DFT results

We ran DFT-r2SCAN on BaLaCuS3 in Cmcm, No. 63 and found that its average volume per atom is 25.3 Å³ per atom.
We ran r2SCAN+rVV10 on CaY3 in Pm-3m and found that its ρ_calc is 3.61 g/cm3, its atomisation energy per atom is 3.67 eV per atom and its DOS(EF) is 0.82 per eV per atom.
When BiAlSCl4 in I-4, No. 82 (window: 120 400) is calculated with r2SCAN+rVV10, the position of the strongest Raman peak between 120 and 400 cm⁻¹ is 298 cm⁻¹, the differential Raman cross-section per unit volume of the most intense peak between 120 and 400 cm⁻¹ is 285.6 10⁻⁹ per cm and steradian, the total Raman dS/dΩ (non-LO modes, 120–400 cm⁻¹) is 833.7 10⁻⁹ per cm and steradian, the peak area of the strongest Raman mode in the 120–400 cm⁻¹ region normalized to the area of the entire spectrum is 13 % and the maximum zone-center phonon frequency without the nonanalytic correction is 520 cm⁻¹.
When RbLiBr2 in Cmcm, No. 63 is calculated with DFT-r2SCAN, the net spin moment is 0.00 μB per atom.
When CsCdBi in P63/mmc, No. 194 is calculated with r2SCAN+rVV10, the ρ_calc is 5.96 g/cm3, the formation energy with respect to competing phases is 28 meV per atom, the atomisation energy per atom is 1.97 eV per atom and the DOS(EF) is 0.02 per eV per atom.
We ran DFT-r2SCAN on RbZnF3 in P63/mmc, No. 194 and found that its net spin moment is 0.00 μB per atom.
We ran r2SCANh on BaSrTi2O6 in Cm and found that its net spin moment is 0.00 μB per atom.
We ran PBEsol with the coupling to phonons on LiCaAuSn in F-43m, No. 216 and found that its Sommerfeld coefficient is 1.48 mJ/(mol K²).
When Zr2SnSb3 in P-4m2, No. 115 is calculated with DFT-r2SCAN, the ρ_calc is 7.61 g/cm3 and the DOS(EF) is 0.33 per eV per atom.
When BaIrSn3 in I4mm is calculated with DFT-r2SCAN, the net spin moment is 0.00 μB per atom.
When IrPt2Be2Zn in P4/mmm is calculated with a learned potential, on a structure that the potential relaxed and DFT didn't, the volume after relaxation with a machine-learning interatomic potential instead of DFT is 11.91 Å³ per atom, the MLFF formation energy E_form of the MLFF-optimised structure without DFT re-optimisation is -0.651 eV per atom and the MLP-predicted formation energy with respect to competing phases for a structure relaxed by the MLP only, without DFT is 40 meV per atom.
We ran r2SCAN, from the optical spectrum on CaTe3 in Im-3m and found that its plasma frequency of the Drude term is 7.39 eV.